Compound; Space group; Case; Functional; Remark; Result
amorphous InGaZnO4; -; "In atom (bonded to 5 O; 3.24 Å from the defect) at interstitial H (charge +1; as a hydroxyl; nearest metals Ga at 2.4 Å, Zn at 2.5 Å, Zn at 2.7 Å, Zn at 2.8 Å and Ga at 3.0 Å)"; r2SCAN meta-GGA; "not checked against measurements; a learned potential made the glass; without the cell's charged background, about 0.2 eV higher per unit of positive charge; with the core hole its sign may differ"; "initial-state ΔBE(In 1s) vs. the In mean in the defect-free film 0.05 eV; initial-state ΔBE(In 1s) vs. the same atom without the defect 0.08 eV"
Cr-doped tetragonal (P42/nmc) Hf0.5Zr0.5O2 with Cr on 18.8% of cation sites and compensating vacancies on 4.69% of O sites; -; unstressed, disorder represented by a single Hf13Zr13Cr6O61 quasirandom cell; r2SCAN+rVV10; the tetragonal cell is distorted, and is tetragonal only on average; "unit-cell volume per cation site 32.85 Å³; total magnetization of the cell, spin only, initialized ferromagnetically 18 μ_B"
hexagonal Si2Ta; P6_222; silicon vacancy (V_Si); r2SCAN + dilute-defect thermodynamics; this method missed its lab check on diffusion in compounds; "E_f^eff (300 °C, stoichiometric) 2.00 eV; apparent defect formation energy at 300 °C, 0.2 at.% excess Si 3.00 eV; apparent defect formation energy at 300 °C, 0.2 at.% excess Ta 0.87 eV"
polar orthorhombic ZrO2 with Ce substituting for 6.25% of the cations; -; uniform cation-plane-crossing switching path through Pbcm (oxygen crosses), (111) film, ε_biax = -2%, one quasirandom Zr30Ce2O64 cell; r2SCAN+rVV10; not checked against measurements; "ferroelectric switching barrier 114.9 meV per formula unit; ΔE between final and initial polarization states, E_final − E_initial, with dopants kept on their original sites 5.0 meV per formula unit; P_s along c (ΔP/2) 66.0 μC/cm²; spontaneous polarization in the film thickness direction 39.4 μC/cm²"
R3m InGaZnO4 with 11.1% of the Zn atoms replaced by Hf (1.4×10²¹ cm⁻³); -; crystal with separate Ga and Zn layers, neutral dopants in a periodic supercell, undoped r2SCAN lattice parameters, without SOC; LAK on r2SCAN geometries; not checked against measurements; "doped-to-undoped band velocity ratio at the Fermi surface, corrected for supercell band folding 1; retained spectral weight (unfolded band, Fermi surface) 97 %; Hf character of the band at the Fermi surface 1.0 %; pre-doping band weight on the replaced atom at E_F 1.2 %"
MgO(100) slab with 5.7 HCl per nm² adsorbed on its originally bare surface; -; removal of one surface atom as H2O(g), 1.41 nm² slab cell; RPBE//r2SCAN+rVV10; "not checked against measurements; a rebuilt layer, which a real surface needn't reach; an upper bound"; minimum removal energy over the sites sampled, any ligands coming from the surface 1.51 eV
Si adatom on Ag(111); -; -; DFT (PBEsol); the same calculation in r2SCAN+rVV10 missed its lab check on barriers; "adatom migration barrier for hopping in the most favourable direction 0.093 eV; exchange diffusion barrier with a surface atom 0.670 eV"
amorphous indium gallium oxide with an atomic In:Ga ratio of 3:1; -; "O atom (bonded to 2 In and 1 Ga; 2.29 Å from the defect) at interstitial H (charge +1; as a hydroxyl; nearest metals In at 2.7 Å, In at 2.8 Å, In at 2.8 Å, Ga at 3.0 Å and In at 3.2 Å)"; LAK on r2SCAN geometries; "such values missed their lab check; a learned potential made the glass; includes a lasting rearrangement of the glass; the sign means little, as η is near 1"; ¹⁷O NMR quadrupolar coupling parameter C_Q 3.86 MHz
C2H4 on F- and NH-terminated β-Si3N4(0001) (6.0 and 6.0 per nm², respectively); -; molecular adsorption, coverage 0.67 nm⁻²; r2SCAN+rVV10; -; "nearest nonbonded approach of adsorbate C to surface H 2.54 Å; largest change in C–C bond distance upon adsorption 0.002 Å; largest adsorption-induced change in C-H bond length 0.001 Å"
the Al adatom on Al/Ni-terminated D513 Ni2Al3(01-11); -; ideal cut, lowest-energy termination; r2SCAN + transition-state theory with r2SCAN vibrations; "this method missed its lab check on pure metals' adatoms; this ideal face wouldn't be stable in equilibrium"; "log10 of the defect diffusivity perpendicular to [100] in cm²/s at 300 °C -7.7; log10 of the surface mass-transport diffusivity δD (cm³/s) at 100 °C across [100], stoichiometric crystal -22.5; log10 of the surface mass-transport diffusivity δD (cm³/s) at 300 °C across [100], stoichiometric crystal -17.9; log10 of the surface mass-transport diffusivity δD (cm³/s) at 400 °C across [100], stoichiometric crystal -16.7"
amorphous SiO2 surface with a coverage of 4.1 OH/nm²; -; "etch step (*O)2SiCl2 + HCl(g) + H2O(g) → (*O)SiCl3 + *OH + H2O(g) (HCl breaking the Si-O back bond, with H2O as the proton's relay; once the site has reacted with 1 HCl), attack on the 1.61 Å bond of the Si with pre-reaction bonds to O (1.60, 1.61 Å) and Cl (2.02, 2.04 Å), in a cell of 1.45 nm²"; HSE06-D3(BJ)//r2SCAN+rVV10 with a CCSD(T) cluster correction; "not checked against measurements; one patch of a glass that a learned potential made; one site of one small amorphous model; the surface is metastable, as it has a lower form"; "E(slab with both reactants co-adsorbed) − E(slab) − ΣE(isolated molecules) -0.99 eV; E_rxn (non-interacting products minus non-interacting reactants) 0.00 eV; reaction energy before product desorption (relative to isolated reactants) -0.50 eV; desorption energy of the gas-phase product 0.50 eV"
Rh interstitial in a-Al2O3; -; net charge +2, Fermi energy at midgap, cell average over ground-state sites; r2SCAN+rVV10 on r2SCAN geometries; "not checked against measurements; a learned potential made the glass"; "solution energy referenced to bulk Rh 3.56 eV; formation energy with μ_Rh set to the energy of an isolated Rh atom -2.22 eV"
rutile TiO2; -; (110) film strained 50% of the way to the lattice of IrO2, space group Cmm2; r2SCAN+rVV10; not checked against measurements; "strain energy with respect to the stress-free structure 43.4 meV per formula unit; average in-plane stress (tensile positive) 5.1 GPa; ε_in-plane imposed through the basal lattice constant (tensile strain positive) -1.20 %; in-plane film strain due to the mismatch in c (positive if tensile) 3.56 %"
tetragonal Mo5Si3; I4/mcm; -; RPBE//rev-vdW-DF2; -; enthalpy of formation at 298 K (harmonic approximation) -0.385 eV per atom
gaseous BFCl2; -; -; PBE0-D3(BJ); -; "d_B-F (central atom-ligand bond) 1.310 Å; d_B-Cl (central atom-ligand bond) 1.739 Å; intrinsic atomic orbital partial charge on the central boron 0.47 e; atoms-in-molecules (AIM) charge of the central B atom 2.23 e"
bare (111)-oriented Cu2O surface; -; ordered monolayer of the carboxylic acid C12H24O3 (R-COOH → RCOO* + H*, R = 11-hydroxyundecyl, H* on a surface anion), Γ = 3.23 molecules nm⁻², 1/cell; optB88-vdW on rev-vdW-DF2 geometries; "this kind of calculation missed its lab check; such changes were mostly too negative; a non-stoichiometric surface may be more stable; protons moved, so the layer isn't quite the equation's product; includes a rearrangement of the surface"; coating-induced work function change Δφ from the vacuum level shift under flat-band conditions -1.13 eV
hydroxylated α-Al2O3(0001) surface with 15.3 bridging OH groups per nm²; -; "C atom (in C5HF6O2, which has no bond to the surface; bonded to O and 2 C; one of 2 alike) of reacted hexafluoroacetylacetone (enol) (split into C5HF6O2 (with no bond to the surface) and H (on O)), adsorbed at an areal density of 0.73/nm²"; HSE06 ΔSCF on r2SCAN+rVV10 geometries; "not checked against measurements; other products may be lower; less sure, as electrons probably drifted into a level that the hole pulls down"; ΔE_B(C 1s) vs. C bonded to O and 2 C in Hhfac(g) (heavy-neighbor distances 1.23, 1.43 and 1.54 Å) -2.87 eV
two-atom system of uncharged Si and S in free space; -; energies in the center-of-mass system, classical scattering by the repulsive branch of the lowest state identified; scalar-relativistic LDA; not checked against measurements; "momentum-transfer cross section at 100 eV 2.95 Å²; momentum-transfer cross section at 300 eV 1.58 Å²; momentum-transfer cross section at 1000 eV 0.720 Å²; momentum-transfer cross section at 3000 eV 0.295 Å²"
amorphous indium gallium zinc oxide with an atomic ratio of In:Ga:Zn = 2:1:1; -; O atom (neighbours Zn at 1.94 Å (which has 4 O), In at 2.07 Å (5 O), In at 2.19 Å (6 O), Ga at 2.32 Å (5 O)), non-defective cell, melt-quench realization 1, spectrum broadened by 1 eV, photon energies calibrated using the experimental ZnO peak; r2SCAN with a full core hole; "not checked against measurements; a learned potential made the glass"; "O K-edge XAS peak cross-section (1st of 4 peaks) 0.98 Mb; O K-edge XAS intensity at the top of peak 2 of 4 (as a cross section) 0.68 Mb; O K-edge NEXAFS cross section at the 3rd of 4 maxima 0.75 Mb; O K-edge absorption cross section at the 4th of 4 peaks 0.65 Mb"
conversion of the ring species cyclo[C(CH2CH3)CH2CH2CH2CH2CH]* to cyclo[C(CH2CH3)CH2CH2CH2CHCH]* with release of H* onto Mo(321); -; -; optB88-vdW//rev-vdW-DF2; not checked against measurements; reaction energy at infinite separation of the adsorbed species -0.80 eV
clean Rh(111) surface; -; "F atom (bonded to S, and to Rh of the surface; one of 2 alike) of intact adsorbed SF4, adsorbed at an areal density of 1.01/nm²"; PBEsol ΔSCF on r2SCAN+rVV10 geometries; not checked against measurements; ΔE_B(F 1s) vs. SF4(g) (F bound to S, 1.66 Å from its heavy neighbor) after adding the work function Φ of the adsorbate-free surface -3.58 eV
rutile TiO2; -; (110) film strained 50% of the way to the lattice of SnO2, space group Ima2, the ideal rutile cell's axes a ≤ b, single domain at 0 K and fixed strain; r2SCAN+rVV10 with PBEsol's Born charges and ε∞; "this method missed its lab check; the cell is polar, so this may be a frozen ferroelectric's response; undoped rutile TiO2 comes out much too soft"; "lowest principal value of the static dielectric constant κ 99.5; middle eigenvalue of ε_static 180; max. principal static k-value 630"
a single Rh adatom on one layer of pseudomorphic Rh on Ir(111); -; -; r2SCAN+rVV10; "functionals disagree on its spin; the added element's arrangement is assumed"; "distance to the closest Rh atom at the transition state for the easiest surface hop 2.41 Å; transition-state height above the clean surface's topmost atom, for the lowest-barrier hop 1.94 Å; QTAIM (Bader) charge at the saddle point of the lowest-barrier hop 0.03 e; absolute value of the Hirshfeld-projected spin moment on the adatom, easiest-hop TS 1.28 μ_B"
wurtzite Ga0.75Sc0.25N alloyed with Lu at 8.33% of the cation sites; -; cell relaxed to zero stress, single Ga32Sc12Lu4N48 SQS, lowest-energy polarization inversion path found with no imposed uniformity, 48 f.u.; r2SCAN+rVV10; -; "V/N_cation at the transition state 25.12 Å³; transition-state c/a ratio 1.562; calculated energy gap (at the transition state) 2.41 eV"